First-principles data

Formula, Symmetry, System, Theory, Remark, Result
Mg4S2TeSe, R3m, 2 + 2 superlattice, PBEsol+D3, -, hole mass (harmonic mean over directions) 0.466 m_e
MgLiNaGeO4, C2/m, superlattice with 2/2 periodicity, DFT (PBE), doubtful, hole mass (harmonic mean over directions) 1.171 m_e
ZrHfLaRbO6, Cm, superlattice with 1/1 periodicity, DFT (PBE), -, hole mass (harmonic mean over directions) 1.443 m_e
WO3, R-3c, -, r2SCAN meta-GGA, doubtful, hole mass (harmonic mean over directions) 2.330 m_e
ordered HfSn0.5Si0.5O4, P-1, superlattice with 1/1 periodicity, DFT (PBE), -, hole mass (harmonic mean over directions) 2.103 m_e
PtCs2C2, P-3m1, -, DFT (PBE), doubtful, hole mass (harmonic mean over directions) 0.401 m_e
HfZrSn2S4Se4, P3m1, 1 + 1 superlattice, GLLB-SC, -, hole mass (harmonic mean over directions) 0.658 m_e
rock-salt AgCl, -, -, DFT (PBEsol), -, hole mass (harmonic mean over directions) 0.630 m_e
ZnCdTe2, P3m1, 4 + 4 superlattice, GLLB-SC, -, hole mass (harmonic mean over directions) 0.274 m_e
Sn2Ge2SSe3, Pm, 2 + 2 superlattice, rev-vdW-DF2, -, hole mass (harmonic mean over directions) 0.354 m_e
SnHfBaSrO6, P4/mmm, superlattice with 2/2 periodicity, DFT-LDA, -, hole mass (harmonic mean over directions) 1.329 m_e
SnGeSi4, I-4m2, superlattice with 1/1 periodicity, vdW-DF, -, hole mass (harmonic mean over directions) 0.118 m_e; shear modulus (Hill average) 46.95 GPa; Young's modulus (Hill average) 112.1 GPa; highest zone-centre vibration of the computed cell 437.1 cm⁻¹; Poisson's ratio (Hill average) 0.194; Vickers hardness (empirical estimate) 7.090 GPa
NaBiTeSe, P3m1, 1 + 1 superlattice, r2SCAN meta-GGA, -, hole mass (harmonic mean over directions) 0.293 m_e
AgNaCl2, P4/mmm, superlattice with 1/1 periodicity, DFT-LDA, -, hole mass (harmonic mean over directions) 0.663 m_e
InGaPAs, P-4m2, 2 + 2 superlattice, r2SCAN meta-GGA, -, hole mass (harmonic mean over directions) 0.140 m_e; shear modulus (Hill average) 39.58 GPa; Young's modulus (Hill average) 99.96 GPa; elastic constant C11 130.4 GPa; elastic constant C12 26.67 GPa; elastic constant C13 52.16 GPa
ordered Mo0.5W0.5O3, P2_1/m, superlattice with 2/2 periodicity, r2SCAN meta-GGA, doubtful, hole mass (harmonic mean over directions) 1.597 m_e
ordered Ga0.5Al0.5As0.5P0.5, Pm, superlattice with 1/1 periodicity, DFT (PBEsol), -, hole mass (harmonic mean over directions) 0.237 m_e
ordered Mo0.5W0.5S0.5Se1.5, P3m1, superlattice with 1/1 periodicity, PBE+D3(BJ), -, hole mass (harmonic mean over directions) 0.834 m_e
SnCs2Br3Cl3, R3m, superlattice with 1/1 periodicity, r2SCAN meta-GGA, doubtful, hole mass (harmonic mean over directions) 1.255 m_e
SnZrS4, P3m1, -, RPBE, -, hole mass (harmonic mean over directions) 0.827 m_e
rock-salt BaSe, Fm-3m, -, DFT (PBE), -, hole mass (harmonic mean over directions) 0.484 m_e
half-Heusler NiZrGe, -, -, DFT (PBEsol), -, hole mass (harmonic mean over directions) 0.597 m_e; shear modulus (Hill average) 86.57 GPa; Young's modulus (Hill average) 218.3 GPa; elastic constant C11 269.4 GPa; elastic constant C12 93.43 GPa; elastic constant C44 85.64 GPa
ordered Sc0.5Al0.25In0.25N, I-4m2, superlattice with 1/1 periodicity, DFT (PBE), -, hole mass (harmonic mean over directions) 0.681 m_e
ordered K0.5Na0.5LiTe, Pmma, superlattice with 1/1 periodicity, DFT-LDA, -, hole mass (harmonic mean over directions) 0.514 m_e
Al2AsP, P3m1, 1 + 1 superlattice, r2SCAN meta-GGA, -, hole mass (harmonic mean over directions) 0.364 m_e
matlockite-type BaFBr, P4/nmm, -, DFT-LDA, -, hole mass (harmonic mean over directions) 1.025 m_e
SnCsIBr2, P4/mmm, -, MS2, -, hole mass (harmonic mean over directions) 0.045 m_e
ordered Al0.5Ga0.5N, P-4m2, superlattice with 4/4 periodicity, r2SCAN meta-GGA, -, hole mass (harmonic mean over directions) 0.753 m_e
ordered Mg2Si0.5Ge0.5, P4/nmm, superlattice with 2/2 periodicity, r2SCAN meta-GGA, -, hole mass (harmonic mean over directions) 0.231 m_e
ordered Mo0.5W0.5SeTe, P-6m2, superlattice with 1/1 periodicity, optB88-vdW, -, hole mass (harmonic mean over directions) 0.653 m_e
AlGaInScO6, R3, superlattice with 1/1 periodicity, DFT (PBE), doubtful, hole mass (harmonic mean over directions) 2.165 m_e
LuLaO3, P3m1, -, DFT (PBE), doubtful, hole mass (harmonic mean over directions) 1.138 m_e